Simulation summary

Experimentally, Mn3Ge (I4/mmm) has a saturation magnetisation of 0.09 T (D0_22, 298 K). r²SCAN predicts that D022 Mn3Ge has a saturation magnetization of 0.27 T and a Fermi-level spin polarization of -57 %.

r²SCAN+U+rVV10 predicts that PuTiCl6 (No. 12) has a saturation magnetization of 0.33 T.

r²SCAN gives Li7NpO6 (No. 146) a saturation magnetization of 0.17 T.

r²SCAN predicts that cubic Laves phase UOs2 has a saturation magnetization of 0.44 T and a Fermi-level spin polarization of 54 %.

r²SCAN predicts that Zr4NiCuP2 (Pm) has a saturation magnetization of 0.047 T and a Fermi-level spin polarization of 5 %.

r²SCAN gives PbPuO4 (No. 57) a saturation magnetization of 0.26 T.

r²SCAN predicts that CoNi15Ge4 (No. 123) has a saturation magnetization of 0.30 T and a Fermi-level spin polarization of -62 %.

r²SCAN gives SrY3V4O16 (No. 115) a saturation magnetization of 0.035 T and a Fermi-level spin polarization of -96 %.